First-principles data

r2SCAN meta-GGA gives Hf3Tc2In in P4/mmm a mean Bader basin volume (Hf) of 14.6 Å³, a mean Bader basin volume (Tc) of 22.1 Å³ and a mean Bader basin volume (In) of 24.6 Å³. r2SCAN meta-GGA predicts that Mg14ZrCu in P-6m2, no. 187 has a mean Bader basin volume (Mg) of 15.9 Å³, a mean Bader basin volume (Zr) of 80.3 Å³ and a mean Bader basin volume (Cu) of 39.0 Å³.